Computed values

Task: estimate the HSE06+D3(BJ) result for RhSb3Se8 (R-3m).
Answer: calculated bandgap energy 0.00 eV